Computed values

According to r2SCAN+rVV10, BaAcGaS4 [P21/m] has a V/N of 26 Å³ per atom.